ordered In0.25Ga0.75Sb (R3m) was studied in PET-OMat-S (machine-learned potential), where its bulk modulus equals 40 GPa.

Within r2SCAN+rVV10, WMo3S6Te2 (P3m1) is found to have an energy of formation of -0.78 eV per atom.

Within HSE06 hybrid DFT, CuZnHgBSe4 (I-4) is found to have a volume of 21.1 Å³ per atom.

the Ba-Ag-Zn compound BaAgZn2 (R-3m) was studied in HSE06 hybrid DFT, where its density of states within about 0.2 eV of the Fermi level equals 0.497 states/eV per atom and its mean Fermi velocity equals 6.692 10⁵ m/s.

Cs5AuO2S (P4/mmm) was studied in r2SCAN meta-GGA, where its volume equals 36.8 Å³ per atom.

Within LAK, KMg3ZnPAs2 (Pmm2) (remark: doubtful: it includes the strain energy of another functional's geometry) is found to have an energy of formation of -0.64 eV per atom.

the barium zirconium lead oxide Ba4Zr3PbO12 (Im-3m) (-0.8% uniaxial strain along [111]) was studied in r2SCANh (remark: doubtful: the step to a band edge, which was taken from another method's bands, may not hold here), where its computed band gap equals 3.79 eV.

Cs2FeCdC6N6 (Fm-3m) (at 4 GPa) was studied in mBEEF, where its computed band gap equals 5.22 eV.

Within SevenNet-l3i5 (machine-learned potential), the scandium gallium oxide ScGa3O6 (P-6m2) is found to have a bulk modulus of 172 GPa.

Within DFT (PBEsol), the Mg-Ag-Sn compound MgAg2Sn (P4/mmm) (remark: without LO-TO splitting) is found to have a top optical phonon of 229 cm⁻¹.

LaHfP2 (R-3m) (on the lattice of SrHfP2) was studied in MS2, where its computed band gap equals 0.00 eV.

Within TASK, In2Ga2S3Se (P3m1) is found to have a hole mass (harmonic mean over directions) of 0.760 m_e.

the Mn-Os-Al compound MnOsAl (P4/nmm) (-2% uniaxial strain along [100]) was studied in HLE17, where its computed band gap equals 0.00 eV.

the beryllium lithium vanadium oxide BeLiVO4 (I-4) (+0.75% biaxial strain in the (100) plane) was studied in PBEsol+DMFT, where its largest lasting moment of a d shell in the paramagnet equals 0.049 μB and its largest instantaneous moment of a d shell equals 1.465 μB.

In4N2PAs (I-4) (+3% biaxial strain in the (001) plane) was studied in r2SCAN meta-GGA, where its lowest optical phonon at the zone centre (negative if imaginary) equals 75.63 cm⁻¹.

Within DFT (PBEsol), RbKNa2Se2 (P4mm) is found to have a bulk modulus of 21 GPa.